[DFT-r2SCAN] W replacing Ni at the coincidence interface of NiAl(110) with O-terminated α-quartz SiO2(0001), solute in place of Ni, 3.5 Å away from the interface plane, areal density one solute per 1.74 nm², 15:8 cell matching, rotation angle 30°, SiO2 in-plane strains of 2.9% and 0.8% (remark: not checked against measurements; an idealized interface, with no sites tried inside the SiO2; the partner has distorted): E_seg vs. substitutional solute in bulk NiAl (E_seg < 0: segregation favored) = -0.86 eV
[optB88-vdW//rev-vdW-DF2] SiBrI3_ad → SiI3_ad + Br_ad on TiSi2(021) (C49 phase, Si termination, axes b > c > a) (remark: the same calculation in rev-vdW-DF2 missed its lab check; a lower path, on which other bonds change too, may exist; further bonds break past the saddle): activation energy from the adsorbed reactant = 0.49 eV, TS energy vs. gas-phase reactant = -0.26 eV
[r²SCAN ΔSCF on r²SCAN+rVV10 geometries] α-cristobalite SiO2(101) with a surface OCH3 density of 4.9 nm⁻², C atom (in C2H5S; bonded to 3 H and C) of reacted EtSH (split into C3H8S (with CH3 from the slab, with no bond to the surface) and H (on O)), areal coverage of 0.61 per square nanometer (remark: its lab check passed, but had no case like this; other products may be lower): C 1s binding energy (referenced to the vacuum level of the adsorbate-free surface, calibrated to one measured line) = 289.89 eV
[r²SCAN+rVV10] (2×1)-reconstructed Ge(100) surface with one OH/H pair on every dimer and all OH on the same side of the row, etch step (*Ge)2(*GeH)Ge(OH) + H2O(g) + H2O(g) → (*Ge)(*GeH)Ge(OH)2 + *GeH + H2O(g) (H2O breaking the Ge-Ge back bond, with a second H2O as the proton's relay), at the Ge (initially O 1.80 Å, Ge 2.44/2.45/2.52 Å) where the 2.45 Å bond breaks, 1.28 nm² cell area (remark: this method missed its lab check on barriers): barrier height ΔE‡ above the adsorbed pre-reaction complex = 1.92 eV, barrier height relative to the separated reactants = 0.47 eV, E(TS) − E(adsorbed products) = 0.85 eV
[DFT-r2SCAN] interstitial H near the interface of HfO2/SiO2 on Si(001), 0.5 Å into the amorphous SiO2 from interface 4, the lower (001) face of Si against SiO2, bonded to 1 O at charge +1, bonded to 1 Si at charge -1, Fermi level at the VBM of Si, against H2 molecules (remark: one site in one model; its depth differs with its charge; not checked against measurements): E^f (q = +1) = 0.70 eV, E^f (q = -1) = 1.03 eV
[r²SCAN ΔSCF on r²SCAN+rVV10 geometries] bare TiN(100), Sn atom (bonded to 4 Cl) of intact adsorbed SnCl4, coverage 0.86 per nm² (remark: not checked against measurements): XPS chemical shift of Sn 3d5/2 vs. Sn bonded to 4 Cl in SnCl4(g) (adsorbate-free surface work function added) = -5.28 eV, initial-state Sn 3d5/2 binding energy shift (vs. Sn bound to 4 Cl in gaseous SnCl4, work function of the adsorbate-free surface added) = -2.90 eV, final-state (FS) term of the Sn 3d5/2 CLS (ref. Sn bound to 4 Cl in SnCl4 gas, adsorbate-free surface WF added) = -2.38 eV
[RPBE on rescaled r²SCAN geometries] WC (P-6m2), free-standing 1.86 nm diameter [2-1-10] nanowire, 76 atoms per repeat, as W38C38, 300 K, current along the wire (remark: not checked against measurements): ballistic-limit conductance (chemical potential shift Δμ = -0.2 eV) = 13.5 G₀, ballistic-limit conductance (chemical potential shift Δμ = -0.1 eV) = 15.6 G₀, ballistic-limit conductance (chemical potential shift Δμ = +0.1 eV) = 15.5 G₀, ballistic-limit conductance (chemical potential shift Δμ = +0.2 eV) = 14.8 G₀
[DFT-r2SCAN] iridium dioxide (No. 136), Cl interstitial, ground-state site, kick-out geometry with Cl on the O site, Cl neighbors: 3 Ir and 2 O, matrix O shifted off-lattice (remark: rough, from a coarse k-mesh): Ω_rel = 17.2 Å^3
[rev-vdW-DF2//r²SCAN+rVV10] hydroxylated α-Al2O3(1-102) with 4.1 terminal and 4.1 bridging OH per nm², etch step *Al + *OH + HF(g) + H2O(g) → *Al-F + H2O(g) + H2O(g) (HF turning OH into H2O, with H2O as the proton's relay), simulation cell of 1.22 nm² (remark: not checked against measurements; a higher saddle may lie on the way; the barrier may be largely the molecule's release from another site; the saddle covers only a later part of the step): barrier height ΔE‡ above the adsorbed pre-reaction complex = 0.78 eV, barrier height relative to the separated reactants = -1.76 eV, largest forward energy span between any two states of the reaction profile, including desorption = 3.44 eV
[DFT-HSE06] monoclinic zirconium oxide, Cl-Mg pair (Cl_O–Mg_Zr), charge -2, spin 1/2, on the O site with 3 Zr at a mean 2.09 Å, about C1 symmetry, nucleus: Zr with 6 O at 2.12 to 2.29 Å and 1 Cl at 2.48 Å, with the most spin (remark: hardly checked against measurements for such a metal; much of the isotropic part may be the PAW potential's error; the isotropic part is numerically unsure by about 3 MHz; the orbital term is left out, and may be large; the isotropic part lacks core polarization): isotropic component of the ⁹¹Zr hyperfine tensor = 54.2 MHz
[r²SCAN+rVV10] hydroxylated β-Ga2O3(010), with 5.8 terminal OH and 5.8 bridging OH per nm², reaction O-GaEt2* + H2O2 → O-GaEt(OEt)* + H2O (oxidant's insertion; following O-H* + GaEt3 → O-GaEt2* + C2H6; the grafted Ga is bonded to one O and one OH of the surface), 1.37 nm² cell: bond distance of the new Ga-O bond in the product state = 1.89 Å, bond distance of the new C-O bond in the product state = 1.44 Å
[harmonic transition-state theory on rev-vdW-DF2] Mo(OH)Cl4* + H* -> MoCl4* + H2O* step on the Si-terminated Mo5Si3(110) slab (remark: this method missed its lab check on barriers; the barrier may be far too high, as the path may not begin at the reactant's lowest pose; only an estimate, as no saddle converged; further bonds break past the saddle): log10 of the forward rate coefficient in s⁻¹ per surface site at 200 °C, for unit coverages of the reactants = -3.6, log10 of the forward rate coefficient in s⁻¹ per surface site at 300 °C, for unit coverages of the reactants = -0.4, log10 of the forward rate coefficient in s⁻¹ per surface site at 400 °C, for unit coverages of the reactants = 2.0
[r²SCAN+rVV10] a shorted capacitor of polar (Pca21) ZrO2 (001) between Ta(110) electrodes, 8 cation planes thick, bcc Ta strained to fit the film, abrupt single-domain model, polarization counted from cubic fluorite (remark: this method missed its lab check; includes any change in the interface's bonding): n-type SBH difference between polarization states (away from minus toward the electrode) = -0.47 eV, λ_eff = -0.035 Å
[r²SCAN+rVV10] Mo(110) with one threefold-site O atom per two top-layer Mo atoms (2×1 periodicity), C atom (in C12H27HfO3; bonded to 3 H and C; one of 9 alike) of reacted Hf(OtBu)4 (split into C12H27HfO3 (on O) and C4H9O (on Mo)), areal coverage of 0.55 per square nanometer (remark: other products may be lower): d(C–H) = 1.09 Å, bond distance R(C–C) = 1.53 Å, height above the topmost non-hydrogen atom of the adsorbate-free surface = 3.6 Å
[LAK on r²SCAN geometries] Si (Fd-3m) with Pb on 0.781% of the Si sites (3.9×10²⁰ cm⁻³), periodic array of neutral dopants, at the undoped r2SCAN lattice, no spin-orbit coupling (remark: the same calculation in HSE06 missed its lab check): calculated E_g(doped) − E_g(undoped), taken between host-like band edges = -0.052 eV
[LDA on r²SCAN+rVV10 geometries] a free-standing (001) film of 6 cation layers cut from monoclinic (P21/c) ZrO2, 2×1 cell, bare, doped with 2 Lu for Zr and 1 O vacancy per 54 Å² cell, dopants in the second cation layer (remark: not checked against measurements; includes a move of the O vacancy to the surface): solution energy of lutetium for host + bixbyite Lu2O3 → Lu-doped host + monoclinic ZrO2 = 0.048 eV per Lu, change in vacuum-level discontinuity on dopant incorporation (surface near the dopants minus remote surface) = -1.31 eV